Computed values

[ωB97M-V//ωB97X-D3(BJ)] gaseous Pd(O2CH), name: (formato)palladium: Pd 4d share of the extra electron's orbital in the rearranged anion = 74 %, O 2p share of the extra electron's orbital in the rearranged anion = 11 %, Pd 5s share of the extra electron's orbital in the rearranged anion = 8 %, share of the extra electron's orbital in the rearranged anion that lies outside the free atoms' occupied shells = 6 %, root-mean-square radius of the extra electron's orbital in the rearranged anion = 1.4 Å